When the band of the Si-O stretch of OH bonded to Si (mixed with the motion of the slab's own bonds; bend of OH bonded to Hf and Si; 6 modes per cell) at the reacting site after the step O-H* + Hf(OiPr)4 → O-Hf(OiPr)3* + iPrOH on (101) surface of α-cristobalite SiO₂ with 4.9 Q³ silanols/nm² (1.6 nm² supercell) is calculated with r2SCAN+rVV10 (remark: not checked against measurements; the product may have lower forms), the per-cell infrared absorption intensity for light polarized normal to the surface is 240 km/mol.